formula & system & method & result \\
\hline
GaN (gallium mononitride) & germanium–phosphorus defect pair (Ge$_\text{Ga}$–P$_\text{N}$), charge +1, Cs symmetry, local vibrational mode: the highest of 3, mainly a stretch of Ge-P, in a phonon gap & DFT (r2SCAN) & kinetic energy distribution (KED) fraction for the P atom in the defect 0.72; mode KE fraction on one Ge (2.17 Å from defect P) 0.20; angle of the mode eigenvector to the crystallographic c axis at the defect's phosphorus atom 67 ° \\
reaction Ru(tmm)(CO)3(g) + HCHO(g) → Ru(s) + CH3CCH(g) + 1/2 C2H2(g) + 4 CO(g) + 3/2 H2(g) & tmm: trimethylenemethane & CCSD(T) with measured sublimation enthalpies & enthalpy of reaction at 298 K 3.73 eV \\